Computed values

1. zinc-blende gallium antimonide in #216: PBE+D3 compression modulus 48 GPa; vs measured: bulk modulus 56.1 GPa (4-coordinated)